DFT results

## Sc2Co in I4/mcm
HSE06 results
theoretical band gap: 0.0 eV